Calculated properties

| Formula | Space group | System | Method | Result |
|---|---|---|---|---|
| PbSnSeTe | Pmm2 | - | vdW-DF2 | atomic volume 36.0 A^3/atom |
| MgRhN | P42/mmc | - | HSE06 hybrid DFT | atomic volume 13.2 A^3/atom |
| NaLaIn2I6 | R3 | - | r2SCAN meta-GGA | static dielectric constant ε_0 12.7 |
| cobalt phosphoselenide | Pmn2_1 | - | MACE-MPA-0 (machine-learned potential) | G_Hill 82.41 GPa; VRH-averaged elastic modulus E 207.2 GPa; Poisson's ratio (Voigt–Reuss–Hill average) 0.257; polycrystalline longitudinal sound velocity 6.365 km s⁻¹; transverse acoustic velocity v_T in polycrystalline form 3.641 km s⁻¹; elastic Debye temperature θ_D 488.0 K |
| MgPd2Zn3 | P6/mmm | - | PET-OMat-S (machine-learned potential) | G_Hill 29.09 GPa; VRH-averaged elastic modulus E 79.05 GPa; elastic stiffness constant C11 112.2 GPa; elastic stiffness constant C12 75.11 GPa; elastic stiffness constant C13 71.39 GPa; elastic stiffness constant C33 204.2 GPa |
| Hf2NbGe | P4/mmm | - | HSE06 hybrid DFT | calculated bandgap 0.00 eV |
| AgZnPO4 | I-4 | +1.6% biaxial strain in the (001) plane | r2SCAN meta-GGA | ε_zz (z normal to the (001) plane) -2.704 % |
| CuAl3Sb2Te2 | P-4m2 | - | PET-OMAD-S (machine-learned potential) | G_Hill 26.59 GPa; VRH-averaged elastic modulus E 68.45 GPa; elastic stiffness constant C11 96.10 GPa; elastic stiffness constant C12 24.53 GPa; elastic stiffness constant C13 41.79 GPa; elastic stiffness constant C33 73.97 GPa |
| Ga2Al2N3As | Pmm2 | - | LAK | DOS within ~0.2 eV of E_F 0.068 states/eV per atom |
| ScGa2AlN4 | Pmm2 | - | TASK | electron effective mass 0.32 mₑ |
| La2Co2SnSi | P4mm | - | N12 | atomic volume 20.8 A^3/atom |
| Y2PdSn | Amm2 | using the Y2PdGe cell parameters | HSE06 hybrid DFT | DOS within ~0.2 eV of E_F 0.401 states/eV per atom; average band velocity magnitude at E_F 4.219 10⁵ m/s |
| ZrCu2Ga | Fm-3m | -1.5% strain applied along the [111] axis | DFT (PBEsol) | DOS within ~0.2 eV of E_F 0.296 states/eV per atom; average band velocity magnitude at E_F 7.439 10⁵ m/s; E(ε) − E(0) 1.759 meV/atom; uniaxial stress (tension positive) -2.776 GPa |
| Mg2Hg2SSe3 | P3m1 | - | vdW-DF3-opt1 | formation energy from the elements -0.73 eV per atom |
| Zn2PCl2 | C2/m | - | DFT-LDA | atomic volume 19.5 A^3/atom |
| Sr2La2O2S3 | C2/m | - | optB86b-vdW | calculated minimum direct band gap 2.386 eV |